First-principles data

crystal	space group	functional	length of lattice vector a [Å]	b [Å]	c [Å]	theoretical density [g cm⁻³]	mean nearest-neighbour (NN) spacing [Å]	angle β between the conventional lattice vectors a and c [°]
Mg$_{6}$Ir$_{4}$ZnCdSi$_{4}$	Cm, no. 8	DFT-r2SCAN	18.95	4.158	7.193	7.626	2.577	112.2